Simulation summary

## Nb4CP3 (Pmmm)
SevenNet-0 (machine-learned potential) results
E_form: -0.8 eV atom⁻¹

## Fe3Ni5 (Pm)
MACE-MPA-0 (machine-learned potential) results
E_form: 0.0 eV atom⁻¹

## Cu₃Mg₃As₄ (P-43m)
AM05 results
E_form: -0.1 eV atom⁻¹

## Ti₂ZrTaO₈ (Cmm2)
WC results
remark: doubtful: it includes the strain energy of another functional's geometry
E_form: -3.1 eV atom⁻¹